When the (401) surface of Rb2Te5 [C2/m] is calculated with r²SCAN+rVV10 (remark: perhaps lowered by a distortion), the surface energy is 0.30 J m⁻².

When TiRhAs [Pnma] is calculated with r²SCAN+DMFT at 600 K with a fixed double counting, paramagnetic, the DMFT spectral gap in the paramagnetic state is 0.0 eV, the DMFT instantaneous local magnetic moment is 1.571 μ_B and the long-time μ$_{loc}$ (DMFT) is 0.02 μ_B.

We ran DFT (r2SCAN) on CuCd$_2$AlSe$_4$ [I$\bar{4}$2m] and found that its enthalpy of formation is -0.74 eV atom⁻¹.

When the (110) facet of SrCa$_3$Pt [Cmmm] is calculated with DFT (r2SCAN), the surface energy is 0.48 J m⁻².

When the (10$\bar{1}$) facet of CoC$_5$H$_5$O$_4$NS·3H$_2$O [P2$_1$] is calculated with r²SCAN+rVV10 (remark: perhaps lowered by a distortion), the surface energy is 0.30 J m⁻².

When Mg2VO3 [P-3m1] is calculated with the RPA on the spins' coupling (on r²SCAN+U's orbitals), the FM stabilisation energy in the random-phase approximation (RPA) is -258 meV per magnetic atom.

When Li$_4$Sr$_3$Si$_2$N$_6$ [C2/m] is calculated with DFT (r2SCAN), the enthalpy of formation is -1.07 eV atom⁻¹.

We ran derived from r²SCAN and from the RPA on formation and cohesion (on r²SCAN's orbitals) on Mg$_5$Pd [P$\bar{6}$2m] and found that its absolute difference between the RPA and DFT formation energies is 0.006 eV atom⁻¹.

When the (102) facet of SrCoN [P4$_2$/mmc] is calculated with DFT (r2SCAN), the surface energy is 1.19 J m⁻².

We ran rev-vdW-DF2 on Sc$_2$ZrTe$_4$ [C2/m] and found that its net spin moment is 0.00 Bohr magnetons per atom.

When La$_3$CoCu [P$\bar{1}$] is calculated with DFT (r2SCAN), the enthalpy of formation is -0.04 eV atom⁻¹.

We ran r²SCAN+rVV10 on Bi$_3$SbS$_6$ [P2$_1$/m] and found that its net spin moment is 0.00 Bohr magnetons per atom.

We ran DFT (r2SCAN) on chromium monogermanide [P2$_1$3] and found that its largest site-resolved magnetic moment is 2.66 μ_B, its μ_0M_s is 0.00 T, its magnitude of the spin polarization at the Fermi level is 0.00 % and its energy change from FM to the most stable non-FM ordering is -82 meV per magnetic atom.

When Hf$_3$C$_2$O [C2/m] is calculated with DFT (r2SCAN), the volume per atom is 12.3 Å³ per atom.

When the (11$\bar{2}$0) facet of LiGeCl$_3$ [R3c] is calculated with r²SCAN+rVV10, the surface energy is 0.21 J m⁻².

We ran DFT (r2SCAN) on Mn$_{11}$Ge$_8$ [Pnma] and found that its ρ is 7.35 g cm⁻³, its energy relative to competing phases is 27 meV atom⁻¹, its cohesive energy is 3.66 eV atom⁻¹ and its DOS(E$_F$) is 0.45 per eV per atom. Experiment gives it a density of 7.38 g/cm³ (orthorhombic).